| crystal | symmetry | system | functional | remark | result |
|---|---|---|---|---|---|
| InAl2NAs2 | - | film with its surfaces parallel to the (11-20) planes, thickness ≈ 8 Å, indices referred to the ordered cell, P substituted for the outermost As | DFT (PBEsol) | - | mean nearest-neighbor separation 2.151 Å; geometric thickness (center to center of the outermost atoms) 6.354 Å; minimum distance d_min from a substitution site to any atom in the rest of the slab 2.336 Å |
| YMnAu4 | - | film with its surfaces parallel to the (110) planes, ≈8 Å thick, Au → Pd substitution at the outermost Au sites | DFT (PBEsol) | - | mean nearest-neighbor separation 2.716 Å; geometric thickness (center to center of the outermost atoms) 5.267 Å; minimum distance d_min from a substitution site to any atom in the rest of the slab 2.603 Å |
| Ir2NiGe4 | - | film with its surfaces parallel to the (001) planes, thickness ≈ 11 Å, indices referred to the ordered cell, Pt substituted for the outermost Ir | DFT (PBEsol) | - | mean nearest-neighbor separation 2.378 Å; geometric thickness (center to center of the outermost atoms) 8.665 Å; minimum distance d_min from a substitution site to any atom in the rest of the slab 2.457 Å |
| MgCd2Hg2S5 | No. 44 | (100)-oriented surface, 4.1 Å slab | DFT (r2SCAN) | - | mean nearest-neighbor separation 2.438 Å; separation of the film's two opposite outermost atomic planes 3.865 Å; shortest interatomic contact 2.365 Å |
| Pb4SnSTe4 | No. 8 | (010)-oriented surface, 4.6 Å slab | DFT (PBEsol) | - | mean nearest-neighbor separation 2.896 Å; separation of the film's two opposite outermost atomic planes 2.579 Å; shortest interatomic contact 2.589 Å |
| LaRuPdSi2 | No. 119 | (100)-oriented surface, 6.2 Å slab | DFT (r2SCAN) | - | mean nearest-neighbor separation 2.520 Å; separation of the film's two opposite outermost atomic planes 4.492 Å; shortest interatomic contact 2.335 Å |
| ScGaAl2O6 | No. 164 | (10-10)-oriented surface, 10.9 Å slab | DFT (r2SCAN) | - | mean nearest-neighbor separation 1.873 Å; separation of the film's two opposite outermost atomic planes 10.42 Å; shortest interatomic contact 1.726 Å |
| fergusonite lutetium niobate | No. 15 | (110)-oriented surface, 9.3 Å slab | hybrid DFT (HSE06) | - | mean nearest-neighbor separation 1.923 Å; separation of the film's two opposite outermost atomic planes 8.529 Å; shortest interatomic contact 1.819 Å |
| MgY2Ag | - | film with its surfaces parallel to the (110) planes, ≈10 Å thick, Ag → Cu substitution at the outermost Ag sites | DFT (PBEsol) | - | mean nearest-neighbor separation 2.979 Å; geometric thickness (center to center of the outermost atoms) 7.960 Å; minimum distance d_min from a substitution site to any atom in the rest of the slab 2.808 Å |
| UCuSb2 | No. 129 | (100)-oriented surface, 12.9 Å slab | DFT (PBEsol) | - | mean nearest-neighbor separation 2.807 Å; separation of the film's two opposite outermost atomic planes 11.01 Å; shortest interatomic contact 2.550 Å |
| 16H polytype of CdI2 | P63mc | sheet, 3 layers | HSE06+D3 | - | mean nearest-neighbor separation 3.002 Å; geometric thickness (center to center of the outermost atoms) 17.51 Å; mean spacing of neighbouring layers 7.048 Å |
| Mn2ZrWO8 | Cmmm | (100) surface, 9.7 Å film | DFT (r2SCAN) | not the ground state | mean nearest-neighbor separation 1.889 Å; separation of the film's two opposite outermost atomic planes 8.909 Å; shortest interatomic contact 1.762 Å |
| La3P2S | No. 164 | (11-20)-oriented surface, 6.3 Å slab | DFT (r2SCAN) | - | mean nearest-neighbor separation 2.911 Å; separation of the film's two opposite outermost atomic planes 4.198 Å; shortest interatomic contact 2.885 Å |
| TaMo8 | No. 139 | (110)-oriented surface, 13.3 Å slab | DFT (r2SCAN) | - | mean nearest-neighbor separation 2.686 Å; separation of the film's two opposite outermost atomic planes 11.10 Å; shortest interatomic contact 2.655 Å |
| Sc3IrO | R-3c | (10-10) surface, 3.5 Å film | DFT (r2SCAN) | - | mean nearest-neighbor separation 2.159 Å; separation of the film's two opposite outermost atomic planes 2.305 Å; shortest interatomic contact 2.046 Å |
| ordered LaP0.8As0.2 | No. 71 | (010)-oriented surface, 12.0 Å slab | DFT (r2SCAN) | - | mean nearest-neighbor separation 2.974 Å; separation of the film's two opposite outermost atomic planes 9.238 Å; shortest interatomic contact 2.942 Å |